{"compound": "La4Rh3 on InAs(001)", "method": "r²SCAN", "energy per unit interface area [J/m2]": -1.30}